{"compound": "gaseous Ni(CO)3(N2)⁺", "system": "doublet, cation of: tricarbonyl(dinitrogen)nickel", "method": "ωB97X-D3(BJ)", "Ni-C distance (center to ligand) [Å]": 1.977, "Ni-N distance (center to ligand) [Å]": 2.114, "smallest C-Ni-C angle [degrees]": 101, "largest C-Ni-C angle [degrees]": 133, "smallest C-Ni-N angle [degrees]": 98, "largest C-Ni-N angle [degrees]": 132}
{"compound": "gas-phase ligand exchange Ni(CH2CHCH2)Cp + SiH2Cl2 → NiCpCl + SiH2ClCH2CHCH2", "method": "ωB97X-D3(BJ)", "Ni-C distance (reacting bond in the first reactant) [Å]": 1.94, "Ni-C Mayer bond order (reacting bond in the first reactant)": 1.96, "Hirshfeld charge on the Ni in the first reactant [e]": 0.10, "Si-Cl distance (reacting bond in the second reactant) [Å]": 2.04, "Si-Cl Mayer bond order (reacting bond in the second reactant)": 1.18, "Hirshfeld charge on the Si in the second reactant [e]": 0.35}
{"compound": "reactant complex of the gas-phase ligand exchange Ni(CH2CHCH2)Cp + AlH3 → NiH(CH2CHCH2) + AlH2Cp", "system": "singlet spin state", "method": "ωB97X-D3(BJ)", "Ni-C distance (bond that the reaction breaks) [Å]": 2.09, "Ni-C Mayer bond order (bond that the reaction breaks)": 1.84, "Al-H distance (bond that the reaction breaks) [Å]": 1.60, "Al-H Mayer bond order (bond that the reaction breaks)": 0.93, "Ni-H distance (bond that the reaction forms) [Å]": 3.19, "Ni-H Mayer bond order (bond that the reaction forms)": 0.00}
{"compound": "the product complex of the gas-phase silylation Ni(CH2CHCH2)Cp + SiH4 → Ni(CH2CHCH2)(SiH3) + CpH", "system": "singlet", "method": "ωB97X-D3(BJ)", "Ni-C distance (bond that the reaction breaks) [Å]": 1.99, "Ni-C Mayer bond order (bond that the reaction breaks)": 1.18, "H-Si distance (bond that the reaction breaks) [Å]": 2.75, "H-Si Mayer bond order (bond that the reaction breaks)": 0.00, "Ni-Si distance (bond that the reaction forms) [Å]": 2.24, "Ni-Si Mayer bond order (bond that the reaction forms)": 0.71}